DFT results

[HSE06 ΔSCF on r2SCAN geometries] rock-salt MgO, O-site vacancy next to a Na-for-Mg substitution, charge -1, atom: Na with 5 O at 2.22 to 2.24 Å, part of the defect (remark: such values missed their lab check, which had only other elements): Na 1s BE shift referenced to the sodium-on-magnesium defect with charge -1 = -0.17 eV
[r2SCAN ΔSCF] zinc-blende CdTe (space group F-43m), In on Cd's site next to Na on Cd's site, charge 0, atom: Na with 4 Te at 2.94 to 2.98 Å, part of the defect (remark: such values missed their lab check, which had only other elements): Na 1s BE shift referenced to the sodium-on-cadmium defect with charge -1 = 0.31 eV, initial-state Na 1s binding-energy shift with respect to the Na_Cd defect with charge -1 = 0.31 eV, final-state contribution to the Na 1s core-level shift relative to Na on the Cd site in charge state -1 = 0.00 eV